First-principles data

reaction (Cp)* → CHCHCHCHCH* on Al-terminated NiAl(100)
functional: rev-vdW-DF2
C–C separation in the transition state of the bond undergoing scission: 2.47 angstrom
abs(ν_imag) at the TS, rigid slab: 424 1/cm
Bader charge on the adsorbate in the transition state (net): -2.27 e
zero-point energy correction to the forward activation energy: -0.09 eV